Cd₇HgS₇Se in R3m, No. 160, neutral Cd vacancy defect (site 7 of 7), 48-atom cell
functional: TM
remark: doubtful: the moment doesn't fit the electron count, so bands are partly filled on this k-mesh
net spin magnetisation per cell: 1.322 μB
highest spin magnetic moment among all atomic sites: 0.153 μB